## Ni2AgInSb in P3m1
MACE-MPA-0 (machine-learned potential) results
shear modulus (Hill average): 39.77 GPa
Young's modulus (Hill average): 104.1 GPa
elastic constant C11: 146.7 GPa
elastic constant C12: 80.45 GPa
elastic constant C13: 51.02 GPa
elastic constant C33: 158.2 GPa